Calculated properties

MACE-MPA-0 (machine-learned potential) run on NbAg4 (space group I4/m) finished: modulus of rigidity (Hill average) = 33.59 GPa, Hill-averaged Young's modulus = 91.16 GPa, elastic stiffness coefficient c11 = 144.7 GPa, elastic stiffness coefficient c12 = 90.67 GPa, elastic stiffness coefficient c13 = 89.41 GPa, elastic stiffness coefficient c33 = 129.8 GPa
PBEsol run on tetragonal Y3Au2In (space group P4/mmm), under biaxial strain of +2% in the (100) plane (remark: without LO-TO splitting) finished: highest-frequency Γ mode without LO–TO splitting = 160 cm-1